HSE06 gives a vacancy of Hf next to a vacancy of O in monoclinic HfO2 (space group P21/c) (on the O site with 3 Hf neighbours at a mean 2.08 Å, net spin 0 μB at charge 0 and 1 μB at charge -1, in a metastable form at charge 0) (remark: one charge is never the lowest (negative U); the carrier changes its orbital on the way; one vibration describes it poorly; the host also self-traps holes; from an extrapolated curve; such barriers missed their lab check, and real ones can be far lower) a hole capture barrier from Marcus theory (initial charge state -1) of 0.18 eV. DD-r2SCAN predicts that a nearest-neighbor $\mathrm{V_{Al}}$–$\mathrm{Zn_{Al}}$ pair in wurtzite AlN (space group P6$_3$mc) (net spin 3 μB at charge -1 and 2 μB at charge -2) (remark: the spin is unsure; the pair isn't bound at some charges) has a (1-/2-) defect level above the top of the valence band of 2.82 eV and a (1-/2-) defect level below the bottom of the conduction band of 3.83 eV. binary-encounter-Bethe (BEB) theory on G0W0 levels//ωB97X-D3(BJ) predicts that gaseous RhF4 (name: rhodium tetrafluoride) (remark: not checked against measurements) has a total electron ionization cross section at 15 eV of 0.112 Å², a total electron ionization cross section at 20 eV of 1.47 Å², a total electron ionization cross section at 30 eV of 4.35 Å², a total electron ionization cross section at 50 eV of 7.39 Å², a total electron ionization cross section at 70 eV of 8.67 Å² and a total electron ionization cross section at 100 eV of 9.31 Å². HSE06 predicts that Li on Ga's site next to interstitial Li in beta-Ga2O3 (space group C2/m) (charge 0, spin 1/2, on the Ga site with 4 O at a mean 1.84 Å, about C1 symmetry, nucleus: O with 3 Ga at 1.85 to 1.99 Å, 2.5 Å from the atom with the most spin) (remark: a lower, rearranged state exists) has a smallest-magnitude principal value of the ¹⁷O hyperfine tensor of -9.98 MHz, a principal component of A(¹⁷O) with the second-largest magnitude of -10.1 MHz, a largest-magnitude principal value of the ¹⁷O hyperfine tensor of -80.3 MHz and a core spin-polarisation contribution to A$_{iso}$(¹⁷O) of 19.8 MHz.